{"compound": "cubic CaF2", "space_group": "#225", "system": "As substituting for Ca", "method": "DD-RSH-CAM", "remark": "this charge state isn't settled", "shortest As–F bond length, q = +3 [Å]": 1.67, "off-center displacement of As (charge state +3) [Å]": 0.52, "shortest As–F bond length, q = +1 [Å]": 1.87, "off-center displacement of As (charge state +1) [Å]": 0.35, "shortest As–F bond length, q = 0 [Å]": 2.07, "off-center displacement of As (charge state 0) [Å]": 0.01}
{"compound": "rhombohedral AlF3", "system": "As substituting for Al", "method": "DD-RSH-CAM", "shortest As–F bond length, q = +2 [Å]": 1.69, "off-center displacement of As (charge state +2) [Å]": 0.00, "shortest As–F bond length, q = 0 [Å]": 1.97, "off-center displacement of As (charge state 0) [Å]": 0.00, "shortest As–F bond length, q = -1 [Å]": 2.01, "off-center displacement of As (charge state -1) [Å]": 0.02}
{"compound": "rutile MgF2", "system": "As interstitial defect", "method": "DD-RSH-CAM", "shortest As–F bond length, q = +5 [Å]": 1.69, "shortest As–F bond length, q = +3 [Å]": 1.76, "shortest As–F bond length, q = +2 [Å]": 1.84, "shortest As–F bond length, q = +1 [Å]": 1.93, "shortest As–F bond length, q = 0 [Å]": 1.99, "shortest As–F bond length, q = -1 [Å]": 1.84}